Simulation summary

Calculations on Mn6RuSn [Fm-3m] with r²SCAN yield a volume of 15 Å³ per atom.
With r²SCAN, we obtain for the (110) face of Mn4NiPt3 [I4/mmm] a surface energy of 2.1 J/m².
With r²SCAN+U, we obtain for rutile-type iron dioxide a density of 4.81 g/cm³ and an energy above competing phases of 144 meV/atom.
With r²SCAN, we obtain for the (001) surface of NbVMn6 [P4/mmm] a surface energy of 1.9 J/m².
Calculations on the (001) face of K11O16P4Rb3Se3 [P1] with r²SCAN (remark: may be polar) yield a surface energy of 0.4 J/m².
With r²SCAN+DMFT at 600 K with a fixed double counting, we obtain for FeNb2 [Cmmm] (double counting: fixed, bands: r2scan, kelvin: 600) a magnetic ions' share of the states at the poorer edge of the gap by DMFT, taken as 0 if there is no gap or a wide band sets it of 0.00 %.
Calculations on BaAu2SnS4 [Pban] (start: r²SCAN) with derived from DFT (r²SCAN) yield a band gap of the r2SCAN run from which G0W0 starts of 1.91 eV.
Calculations on NTaY [P4/nmm] with r²SCAN yield a volume of 16 Å³ per atom.